First-principles data

Within r²SCAN, a (100)-oriented surface of orthorhombic perovskite lutetium cobaltite (10.8 Å thick) is found to have a surface energy of 1.89 J/m2.
A (110)-oriented surface of ordered Zr0.2Ti0.8Fe in P4/mmm, no. 123 (6.3 Å thick) was studied in r²SCAN (remark: doubtful), where its surface energy equals 2.13 J/m2.